| Formula | Symmetry | Case | Functional | Work function [eV] |
|---|---|---|---|---|
| CaAg2GeSi(100) | I4mm | 6.4 Å thick film | HSE03 | 4.03 |
| CaV2Ga4(101) | I4/mmm | 4.0 Å thick film | r²SCAN+SOC | 4.63 |
| Cr2Mn | - | thin (0001)-oriented layer, slab thickness ca. 12 Å, Miller indices {111} referred to the underlying cubic lattice | MS1 | 4.05 |
| BaMg2Au | - | thin (001)-oriented layer, ~13 Å thick, indexed on the ordered crystal's axes, outermost Mg replaced by In | rev-vdW-DF2 | 3.83 |
| CoPdNi3 | Cm | (010) surface, 3.8 Å film | GGA-PBEsol | 4.63 |
| Ti5In2Bi | I4/mmm | (100) surface, 4.2 Å film | GGA-PBEsol | 4.07 |
| YScAgCu(110) | F-43m | 7.2 Å thick film | HSE06 | 3.29 |
| AgCu6(010) | Immm | 3.5 Å thick film | r²SCAN | 4.56 |